According to HSEsol, TiScAl2O6 in R3 has a maximum local spin moment of 0.685 μ_B. According to r2SCAN meta-GGA, half-Heusler ScAuSn in F-43m (+3% uniaxial strain along [001], other dimensions held) has a ΔE vs. the undeformed cell of 8.940 meV/atom and a longitudinal stress in uniaxial tension (+) or compression (−) of 4.093 GPa.